Computed values

Task: estimate the r²SCAN result for Pd4CuAgSn8 (C2/m) (remark: doubtful: it includes the strain energy of another functional's geometry).
Answer: alloy formation enthalpy from the R-3m parent compounds Pd2AgSn4 and Pd2CuSn4 6.529 meV/atom